DFT results

Calculations on YScIrO6 [P-31c] with r²SCAN yield an electrons per atom (filled shells, O 2p) of 4.9 and a band centre from the valence band top (filled shells, O 2p) of -2.90 eV.

Calculations on orthorhombic MgPd2In [Cmcm] with r²SCAN (remark: metallic, and in good metals electrons carry most of the heat) yield a bulk over shear modulus of 3.30, a longitudinal sound speed of 4.38 km/s, a transverse sound speed of 2.03 km/s, a mean sound speed of 2.29 km/s, a Debye temperature of 267 K and a minimum lattice thermal conductivity of 0.72 W/(m K).

Calculations on orthorhombic ordered CsK0.5Li0.5Te [Ibam] with r2SCAN+rVV10 yield a field gradient Vzz (Te) of 5.82 ×10²¹ V/m² and a field gradient's asymmetry (Te) of 0.82.

With r²SCAN, we obtain for hexagonal Ca2AuZn2As3 [P6_3/mmc] a sunlight absorbed by an opaque piece of 64 %, a daylight through a 10 nm film of 36 %, a width of hyperbolic range of 0.00 eV and a mean interband ε2 from 800 to 2500 nm of 4.2.